r2SCAN+U predicts that Na7Cr2Cl11 (C2) (remark: the magnetic order is undecided) has a net magnetization of 0.4 Bohr magnetons per atom. r2SCAN+U+rVV10 predicts that Mn5Cl8 (R-3m) has a volume per atom of 23 A^3/atom. r2SCAN+D4 gives (SCl2)(POCl3) (P2_1/m) a formation energy from the elements of -0.9 eV per atom. r2SCAN+rVV10 gives BaGdTh2As4 (R-3m) a formation energy from the elements of -1.6 eV per atom. r2SCAN+rVV10 predicts that RbNaPb2Se3 (P1) has a net magnetization of 0.0 Bohr magnetons per atom. PBE gives ScHf2Pt3Sn3 (I-4m2) (no spin) a formation energy from the elements of -1.0 eV per atom. r2SCAN+U gives potassium chromium trifluoride (KCrF3) (P3_121) a splitting between majority- and minority-spin CBMs of 0.91 eV. r2SCAN predicts that Li4Ni3GaGe2 (R3m) has a crystal density of 5.78 g/cm3, a cohesive energy of 3.42 eV per atom and a D(EF) of 0.401 per eV per atom. PBE gives K4CdP2 (R-3m) a formation energy from the elements of -0.4 eV per atom. r2SCAN gives ScBeSi (P63/mmc) a volume per atom of 15 A^3/atom. PBE predicts that CeOsSi3 (I4mm) has a formation energy from the elements of -0.6 eV per atom. r2SCAN predicts that ThPtGe (P6_3mc) has a crystal density of 12.66 g/cm3, a decomposition energy ΔEd (compound minus competing phases) of -86 meV per atom, a cohesive energy of 6.37 eV per atom and a D(EF) of 0.22 per eV per atom.